{"formula": "pristine iridium (111) substrate", "case": "Cu atom (in C5H7CuO2; bonded to 2 O, and to 3 Ir of the surface) of the adsorbed product of the step Cu(acac)2 → Cu(acac)* + acac*, coverage 0.98 × 10¹⁴ cm⁻²", "xc": "PBEsol ΔSCF on r²SCAN+rVV10 geometries", "remark": "not checked against measurements; the product may have lower forms; less sure for a transition metal in a compound", "core-level Cu 2p3/2 binding-energy shift (relative to Cu bonded to 2 O and 2 C in gaseous Cu(hfac)(vtms), after adding the adsorbate-free surface's work function) [eV]": -2.31}